Simulation summary

* PaU3MoRe (P3m1), (0001) surface: r2SCAN+rVV10 surface energy γ 2.43 J/m^2
* marcasite FeS2(110) slab (Pnnm), without spin polarization: r2SCAN meta-GGA (remark: may be polar) surface energy γ 1.46 J/m^2
* triclinic Ga3OCl5(100) slab (P-1): r2SCAN+rVV10 surface energy γ 0.13 J/m^2
* cubic Zn4P6N12S(211) slab (I-43m): r2SCAN meta-GGA (remark: may be polar) surface energy γ 2.14 J/m^2
* orthorhombic Li3GaGe2 (lithium gallium germanide) (Cmcm), (100)-oriented surface: r2SCAN+rVV10 surface energy γ 0.62 J/m^2
* SnWO4 (Pnna), (010) surface: r2SCAN meta-GGA surface energy γ 0.34 J/m^2
* SnAs2 (Pnnm), (021) surface: r2SCAN meta-GGA surface energy γ 0.27 J/m^2
* trigonal Fe-Pd-Be compound FePd2Be15(10-10) slab (P3m1): DFT (PBEsol) surface energy γ 2.46 J/m^2
* ZnBe31O32 (P-4m2), (210) surface: r2SCAN meta-GGA surface energy γ 3.13 J/m^2
* monoclinic K2CuHgSiAs3(10-1) slab (Pm): r2SCAN+rVV10 (remark: may be polar) surface energy γ 0.42 J/m^2
* Hg3IrO6 (R-3), (11-20) surface: r2SCAN meta-GGA surface energy γ 0.40 J/m^2
* tetragonal AgAlSi2As4(100) slab (I-4): r2SCAN meta-GGA (remark: may be polar) surface energy γ 0.84 J/m^2
* monoclinic CaCuZnTa2N5(110) slab (Cc): r2SCAN meta-GGA (remark: may be polar) surface energy γ 1.40 J/m^2
* orthorhombic OsSiS(010) slab (Pmn21): r2SCAN meta-GGA surface energy γ 1.52 J/m^2
* orthorhombic Ru-In-Ga-Al compound Ru2InGa4Al(111) slab (Pnnm): r2SCAN meta-GGA surface energy γ 1.32 J/m^2
* TiGe2 (P6222), (11-20) surface: r2SCAN meta-GGA surface energy γ 1.43 J/m^2
* YMg4Zr3 (Im-3m), (211) surface: r2SCAN meta-GGA surface energy γ 1.39 J/m^2
* monoclinic Ag2In2Te3S(101) slab (C2): r2SCAN+rVV10 surface energy γ 0.42 J/m^2
* wolframite-type FeVO4(111) slab: r2SCAN+U surface energy γ 0.81 J/m^2
* BaMgBiH (P4/nmm), (102) surface: r2SCAN meta-GGA surface energy γ 0.43 J/m^2
* rhombohedral Al2H3F3(0001) slab (R32): r2SCAN meta-GGA surface energy γ 0.83 J/m^2
* orthorhombic Cs2TiTe3 (cesium titanium telluride) (Cmcm), (112)-oriented surface: r2SCAN+rVV10 surface energy γ 0.31 J/m^2
* orthorhombic Co2NiB (cobalt nickel boride) (Pnma), (111)-oriented surface: r2SCAN meta-GGA surface energy γ 2.61 J/m^2
* Li2MoO4 (Fd-3m), (310) surface: DFT (PBEsol) surface energy γ 0.47 J/m^2
* monoclinic Be2Si2As3P(20-1) slab (C2): r2SCAN meta-GGA surface energy γ 1.13 J/m^2
* orthorhombic PaCoGe (protactinium cobalt germanide) (Pnma), (211)-oriented surface, without spin polarization: r2SCAN meta-GGA surface energy γ 1.36 J/m^2
* tetragonal WOCl4(120) slab (I4): r2SCAN+rVV10 surface energy γ 0.13 J/m^2
* tetragonal Mg5V6O10F2(100) slab (P4/mmm): r2SCAN+U surface energy γ 1.25 J/m^2
* monoclinic LiZr3TaN6 (lithium zirconium tantalum nitride) (C2), (10-1)-oriented surface: r2SCAN meta-GGA surface energy γ 1.20 J/m^2
* orthorhombic Al6Sb4Te3(100) slab (Imm2): r2SCAN+rVV10 surface energy γ 0.58 J/m^2
* tetragonal ordered Ge0.5Si0.5C(001) slab (P-4m2): r2SCAN+rVV10 (remark: may be polar) surface energy γ 2.72 J/m^2
* monoclinic Cs2CdGeTe4(201) slab (C2/c): r2SCAN+rVV10 (remark: perhaps lowered by a distortion) surface energy γ 0.27 J/m^2